Q: What does r2SCAN give for Ta4CoRh5 in P-1?
A: The closest Ta–Co contact distance is 2.60 Å and the closest Ta–Rh contact distance is 2.61 Å.

Task: estimate the r2SCAN result for PdAsS in Pca2_1.
Answer: E_form -0.4 eV per atom

Q: What does r2SCAN give for CaPd3B in Cmcm?
A: The ε_1 at 633 nm is 2.0 and the dielectric loss factor ε″ at 633 nm wavelength is 23.

Task: estimate the r2SCAN result for Sc2HfNb3N6 in C2/m.
Answer: ε_1 at 633 nm -12 and dielectric loss factor ε″ at 633 nm wavelength 22

Task: estimate the r2SCAN result for NiIr2 in C2/m.
Answer: shortest Ir–Ir bond length 2.58 Å and closest Ni–Ir contact distance 2.60 Å

Task: estimate the r2SCAN result for FrLiCm2O4 in Cmcm.
Answer: mean Bader basin volume V_Bader of Fr 33.2 Å^3, mean Bader basin volume V_Bader of Li 2.9 Å^3, Bader basin volume averaged over Cm sites 18.3 Å^3 and mean Bader basin volume V_Bader of O 15.3 Å^3

Task: estimate the r2SCAN shifted to the HSE06 gap + SOC result for PbAtBr2 in C2/m.
Answer: real part of the refractive index for E ∥ b at 589 nm 2.24, refractive index at 589 nm in a direction 28° from the a axis 2.38 and n at 589 nm along the indicatrix axis 48° from the crystallographic c axis 3.12

Q: What does r2SCAN give for PtCuAu14 in Amm2?
A: The closest Cu–Au contact distance is 2.81 Å, the closest Pt–Au contact distance is 2.83 Å and the shortest Au–Au bond length is 2.84 Å.